Computed values

| compound | method | Δ_rH(298 K) [eV] |
|---|---|---|
| the reaction Mo((CH3)3CN)2Cl2(g) + 2/3 NH3(g) → Mo(s) + 2 CH3C(CH2)CH3(g) + H2(g) + 4/3 N2(g) + 2 HCl(g) | CCSD(T) with measured sublimation enthalpies | 1.77 |